Simulation summary

In the lab, CuI (γ, F-43m) shows a hole mass of 1.4 m_e.
Task: estimate the a calculation of effective masses (r2SCAN on HSE06's structure, without spin-orbit coupling) result for CuI (P-3m1).
Answer: mh* along the lightest direction 1.62 m_e, hole effective mass in the heaviest direction 20.09 m_e, splitting between the top two valence bands at the VBM 0.00 eV, smallest vertical gap to the next band up among states near the conduction band edge 0.77 eV, minimum VB1–VB2 splitting over states near the VBM 0.00 eV and r2SCAN mean effective mass m* of the heavier carrier type 2.33 m_e